Computed values

Calculations on Pd<sub>3</sub>CdH (#221) with anisotropic Eliashberg theory in r2SCAN yield a superconducting temperature by anisotropic Eliashberg theory in r2SCAN, with any correction for spin-orbit coupling of 9.8 K.
With anisotropic Eliashberg theory in r2SCAN, we obtain for La<sub>2</sub>Ag<sub>5</sub>Cd<sub>5</sub> (#47) a superconducting temperature by anisotropic Eliashberg theory in r2SCAN, with any correction for spin-orbit coupling of 0.6 K.
With anisotropic Eliashberg theory in r2SCAN, we obtain for CaNi<sub>4</sub>P<sub>2</sub> (#136) a superconducting temperature by anisotropic Eliashberg theory in r2SCAN, with any correction for spin-orbit coupling of 0.0 K.
Calculations on Ti<sub>3</sub>PdC<sub>2</sub> (#194) with anisotropic Eliashberg theory in r2SCAN yield a superconducting temperature by anisotropic Eliashberg theory in r2SCAN, with any correction for spin-orbit coupling of 3.1 K.
With anisotropic Eliashberg theory in r2SCAN, we obtain for Mg<sub>2</sub>In<sub>7</sub> (#162) a superconducting temperature by anisotropic Eliashberg theory in r2SCAN, with any correction for spin-orbit coupling of 3.0 K.
With anisotropic Eliashberg theory in r2SCAN, we obtain for Y<sub>2</sub>CuSe (#63) a superconducting temperature by anisotropic Eliashberg theory in r2SCAN, with any correction for spin-orbit coupling of 0.0 K.
With anisotropic Eliashberg theory in r2SCAN, we obtain for Ti<sub>3</sub>N<sub>2</sub> (#167) a superconducting temperature by anisotropic Eliashberg theory in r2SCAN, with any correction for spin-orbit coupling of 0.3 K.
Calculations on CaNbO<sub>3</sub> (#62) with anisotropic Eliashberg theory in r2SCAN yield a superconducting temperature by anisotropic Eliashberg theory in r2SCAN, with any correction for spin-orbit coupling of 0.2 K.
With anisotropic Eliashberg theory in r2SCAN, we obtain for SrGa<sub>3</sub>Ge (#107) a superconducting temperature by anisotropic Eliashberg theory in r2SCAN, with any correction for spin-orbit coupling of 0.7 K.
Calculations on Na<sub>3</sub>BaGe<sub>3</sub> (#12) (spin-orbit: if heavy) with anisotropic Eliashberg theory in r2SCAN yield a superconducting temperature by anisotropic Eliashberg theory in r2SCAN, with any correction for spin-orbit coupling of 0.0 K.
With anisotropic Eliashberg theory in r2SCAN, we obtain for TiNb<sub>2</sub>C<sub>3</sub> (#12) a superconducting temperature by anisotropic Eliashberg theory in r2SCAN, with any correction for spin-orbit coupling of 8.3 K.
With anisotropic Eliashberg theory in r2SCAN, we obtain for Y<sub>3</sub>Pd<sub>2</sub> (#148) a superconducting temperature by anisotropic Eliashberg theory in r2SCAN, with any correction for spin-orbit coupling of 2.2 K.
With anisotropic Eliashberg theory in r2SCAN, we obtain for Ni<sub>2</sub>PdSi<sub>4</sub> (#12) (spin-orbit: if heavy) a superconducting temperature by anisotropic Eliashberg theory in r2SCAN, with any correction for spin-orbit coupling of 0.0 K.
Calculations on ZrRu3B (Pm-3m) with anisotropic Eliashberg theory in r2SCAN yield a superconducting temperature by anisotropic Eliashberg theory in r2SCAN, with any correction for spin-orbit coupling of 0.0 K.
With anisotropic Eliashberg theory in r2SCAN, we obtain for Sc<sub>6</sub>GeSe<sub>5</sub> (#12) a superconducting temperature by anisotropic Eliashberg theory in r2SCAN, with any correction for spin-orbit coupling of 0.2 K.
With anisotropic Eliashberg theory in r2SCAN, we obtain for Ti<sub>4</sub>GaAl<sub>5</sub> (#83) a superconducting temperature by anisotropic Eliashberg theory in r2SCAN, with any correction for spin-orbit coupling of 0.0 K.